[HSE06 (partly with r2SCAN force constants) + T-matrix and Boltzmann transport] rutile tin(IV) oxide (P42/mnm), point defect S_O, neutral, 1e20 defects/cm³, averaged over directions (remark: the same calculation in r2SCAN missed its lab check): lattice thermal conductivity at 300 K with defect scattering from the mass difference only = 46.7 W m-1 K-1, κL (300 K, defect IFC perturbation only) = 36.9 W m-1 K-1